Computed values

formula, space group, case, method, density of states N(E) averaged over approximately EF ± 0.4 eV [states/eV per atom]
AuCu5Sn5Bi, P1, "neutral Cu vacancy (site 3 of 5), 24-atom cell", GGA-PBEsol, 0.386